Computed values

With DD-PBE0 on HSE06 geometries, we obtain for a S_C-N_C pair in cubic diamond (C) (charge +2, spin 1/2, about C3v symmetry, nucleus: C with 3 C at 1.52 to 1.53 Å and 1 S at 1.68 Å, 2.95 Å from the atom with the most spin, mean of 3 alike) an isotropic HFCC for ¹³C of -6.02 MHz, a ¹³C anisotropic hyperfine parameter b (A∥ = a + 2b) of 1.46 MHz and a Voronoi atomic spin population ρ of 0.006 electrons. With PBEsol on HSE06 geometries, we obtain for a defect pair of a vanadium-on-silicon substitution and an arsenic-on-silicon substitution in 4H-SiC (4H polytype, charge +1, spin 1/2, on the hexagonal site of Si and the quasi-cubic site of Si, about Cs symmetry, nucleus: C with 2 Si at 1.90 Å, 1 As at 1.91 Å and 1 V at 2.02 Å, 2.02 Å from the atom with the most spin) an isotropic HFCC for ¹³C of -15.6 MHz, a ¹³C anisotropic hyperfine parameter b (A∥ = a + 2b) of 1.05 MHz and a Voronoi atomic spin population ρ of 0.005 electrons.